First-principles data

MnMoP₂ (P6₃/mmc)
functional: r²SCAN
C33: 292.0 GPa
C44: 168.4 GPa
max. atomic spin moment m_s: 2.572 μB
ν_VRH: 0.203
polycrystalline longitudinal sound velocity: 6.834 km/s
shear sound speed (polycrystalline): 4.173 km/s

Ru₃NiAl₄ (Cmmm)
functional: r²SCAN
volume: 12.9 Å³/atom

CsCl-type LaIn (Pm3̄m)
functional: BEEF-vdW
compression modulus: 47 GPa

AgAs₂BiSe₆, isolated sheet
functional: GGA-PBEsol
average electron effective mass: 0.11 mₑ

AgC2N3 (Cmcm), -1% uniaxial strain along [001]
functional: r²SCAN
unit-cell parameter b: 6.088 Å
c-axis length: 15.94 Å
density ρ: 3.362 g cm⁻³
average nearest-neighbor distance: 1.334 Å
shortest Ag–neighbor distance in the first coordination shell: 2.055 Å
largest Ag–ligand distance in the first coordination shell: 2.055 Å

IrNiPd₄ (Amm2)
functional: vdW-DF2
net magnetic moment μ: 0.43 Bohr magnetons per atom

MgMnMo₂O₈ (P2), +1% biaxial strain in the (010) plane
functional: SevenNet-l3i5 (machine-learned potential)
elastic strain energy: 1.497 meV/atom
mean in-plane normal stress in the tension-positive convention: 2.045 GPa

rutile titanium dioxide (P4₂/mnm)
functional: evGW0@r2SCAN
calculated E_g^dir: 3.538 eV
experiment: smallest direct gap 3.2 eV (rutile)

C₃ClN (P2₁/m), at 4.5 GPa
functional: HSE06+D3
volume: 14.4 Å³/atom

C₈H₆S₂ (P2₁/c), +1.5% uniaxial strain along [001]
functional: rVV10
average electron effective mass: 2.68 mₑ

SiH3BrClF (Pnma)
functional: PET-MAD-S 1.6+D3(BJ) (machine-learned potential)
remark: without LO-TO splitting
highest phonon wavenumber at q = 0 (without LO–TO splitting): 2314 cm^-1

Sr3As2O8 (R-3m)
functional: GGA-PBEsol
calculated E_g^dir: 3.997 eV